Calculated properties

At the DFT-r2SCAN level, Ti₆O₂N (#162) shows a D_calc of 5.08 g cm⁻³, an E_compound − E_competing phases of 23 meV/atom, a crystal binding energy relative to isolated atoms of 6.07 eV per atom and a Fermi-level density of states of 0.67 per eV per atom. According to DFT-r2SCAN, Ti2V2C3 (R-3m) has a D_calc of 5.29 g cm⁻³, an E_compound − E_competing phases of 16 meV/atom, a crystal binding energy relative to isolated atoms of 6.73 eV per atom and a Fermi-level density of states of 0.27 per eV per atom.